[DFT (PBEsol)] In5 Mn1 Pd4 in P4/mmm, #123: crystallographic density Dx = 10.24 g/cm3, nearest-neighbor distance averaged over all atoms = 2.811 angstrom, cell length a = 3.189 angstrom, c lattice constant = 16.81 angstrom, average distance from the Mn site to its 8 nearest neighbors = 2.819 angstrom
[DFT (PBEsol)] Bi2 La1 in P4/nmm, #129: average DOS within approximately ±0.2 eV of the Fermi level = 0.807 states/eV per atom, energy per atom referenced to the Cmcm structure = 89.42 meV atom⁻¹
[r2SCAN meta-GGA] Ba2 Br1 Sb1 in R-3m, #166: bulk modulus = 22 GPa
[DFT (PBEsol)] Nb3Mn5Co3Ga in P3m1: elastic stiffness constant C33 = 391.8 GPa, elastic stiffness constant C44 = 80.95 GPa, isotropic Poisson ratio (VRH) = 0.334, longitudinal sound speed in the polycrystalline material = 6.513 km s⁻¹, speed of sound (shear waves, polycrystal) = 3.252 km s⁻¹, Debye temperature derived from elastic moduli = 471.2 K
[rVV10] C4 F6 in R-3m, #166, +2% biaxial strain in the (0001) plane: V/N = 13.9 Å³ per atom
[MACE-MPA-0 (machine-learned potential)] Mn7 Ni1 in Pmmm, #47: lowest optical phonon frequency at Γ (imaginary shown as negative) = 46.98 1/cm
[TM] RbMgAgTe2 in I-4m2: effective mass of electrons = 0.18 m0
[MACE-MPA-0+D3(BJ) (machine-learned potential)] orthorhombic SiSe2 in Ibam, +3% biaxial strain in the (001) plane: lowest optical phonon frequency at Γ (imaginary shown as negative) = 39.35 1/cm
[MACE-MPA-0 (machine-learned potential)] Al1 La1 Zr2 in Cmcm, #63: lowest optical phonon frequency at Γ (imaginary shown as negative) = 51.70 1/cm
[OFR2] Nb4WMo3 in P4/mmm: average DOS within approximately ±0.4 eV of the Fermi level = 0.720 states/eV per atom
[r2SCAN+rVV10] Cr1 Sn2 Te6 in C2/m, #12: average distance from the Sn site to its 6 nearest neighbors = 2.976 angstrom
[GW (G0W0@r2SCAN)] Mg2 Se3 Te2 Zn3 in R3m, #160: computed minimum vertical band gap = 1.836 eV